Simulation summary

hydroxyl-covered monoclinic HfO$_{2}$($\bar{1}$11) with OH densities of 2.3 nm⁻² (terminal) and 2.3 nm⁻² (bridging), surface Hf atom (bonded to 6 O, and to N of the adsorbate; 1.8 Å below the adsorbate-free surface's top heavy atom; one of 2 alike) beside the adsorbed product of the step O-H* + ZrCp(NMe2)3 → O-Zr(C5H5)(NMe2)2* + HNMe2, adsorbate coverage of 0.76 per nm² | r²SCAN ΔSCF on r²SCAN+rVV10 geometries (remark: its lab check passed, but had no case like this; the product may have lower forms; less sure for a transition metal in a compound) | Hf 4f7/2 BE shift from the substrate signal 0.00 eV | Hf 4f7/2 XPS shift due to initial-state effects, measured from the substrate's own peak 0.03 eV | core-hole screening contribution to the Hf 4f7/2 BE shift relative to the substrate signal -0.03 eV